DFT results

## AlGa5As2Sb4 (C222)
LDA results
energy of mixing from Ga3AsSb2 and Al3AsSb2 in the I-4m2 structure: 10.38 meV/atom
hole mass (harmonic mean over directions): 0.057 m_e